Simulation summary

We ran r2SCAN on S8 Ti1 V4 (space group P6_3/mmc) and found that its density of states at the Fermi level is 0.26 per eV per atom.
When Li2AuTl (space group F-43m) is calculated with r2SCAN, the ε2^inter(0.5 eV) is 12, the ε2^inter(0.75 eV) is 14, the ε2^inter(1 eV) is 22, the ε2^inter(1.25 eV) is 30, the ε2^inter(1.5 eV) is 13 and the ε2^inter(2 eV) is 4.0.
We ran r²SCAN+rVV10 shifted to the HSE06 gap on Ag3 Cl8 Sb1 (space group C222) and found that its refractive index in the long-wavelength limit is 1.99, its optical dielectric constant is 3.96, its real part of the complex refractive index at 589 nm is 1.86, its long-wavelength birefringence is 0.056, its birefringence (λ = 589 nm) is 0.412 and its direct-transition absorption onset at α = 1 × 10⁴ cm⁻¹ is 1.47 eV.
We ran r2SCAN on HfZrPd6 (space group P63/mmc) and found that its electronic density of states N(EF) with SO coupling is 0.17 per eV per atom.
When C22H14 (space group P21) is calculated with r²SCAN+rVV10, the electron effective mass is 4.30 m₀.
We ran r²SCAN+U on Fe2(OH)3Cl (space group C2/m) and found that its 3d orbital population per Fe atom (occupied states) is 6.2, its centre of gravity of the occupied Fe 3d states with respect to the top of the valence band is -3.51 eV, its 2p orbital population per O atom (occupied states) is 5.2, its centre of gravity of the occupied O 2p states with respect to the top of the valence band is -4.92 eV, its 1s orbital population per H atom (occupied states) is 0.3 and its centre of gravity of the occupied H 1s states with respect to the top of the valence band is -7.56 eV.
We ran r2SCAN on Y2NiZn2 (space group C2/m) and found that its real permittivity ε′ at 633 nm is -7.6 and its dielectric loss factor ε″ at 633 nm wavelength is 15.
We ran r2SCAN on Al2 Co1 Ir2 Mn1 V2 (space group P-4m2) and found that its perceptual lightness L* is 75, its a* is 1, its CIELAB yellow-blue coordinate b* is -6 and its C*ab is 6.
We ran r2SCAN on La5 O1 Sn3 (space group I4/mcm) and found that its shear modulus is 30.9 GPa, its elastic modulus (E) is 76.7 GPa, its ν is 0.24, its ρ_calc is 6.38 g/cm3, its B is 49.1 GPa and its universal anisotropy index A^U is 0.32.
When Cr3 I7 Te1 (space group P3m1) is calculated with r²SCAN+U+rVV10, the opposite-spin valence band edge below the VBM is 0.12 eV and the E_CBM(opposite spin) − E_CBM is 1.72 eV.
When Pt1 Si1 (space group P6_3/mmc) is calculated with r2SCAN, the ε2^inter(0.5 eV) is 11, the ε2^inter(0.75 eV) is 12, the ε2^inter(1 eV) is 12, the ε2^inter(1.25 eV) is 12, the ε2^inter(1.5 eV) is 12 and the ε2^inter(2 eV) is 15.
When C20 F28 Mg1 N2 (space group P-1) is calculated with r²SCAN + spin-orbit coupling, the spin splitting ΔEVB is 0.00 meV, the k-linear spin-splitting coefficient of the valence band is 0.00 eV Å, the conduction-electron spin splitting is 0.00 meV and the spin-splitting coefficient αCB is 0.00 eV Å.